{"formula": "orthorhombic AuCuSn₈", "sg": "C222", "case": "under uniaxial strain of +0.8% in the [010] direction", "xc": "PBE", "distance from tin to the furthest atom in its first coordination sphere [angstrom]": 3.142, "average strain perpendicular to the loading direction [%]": -0.307}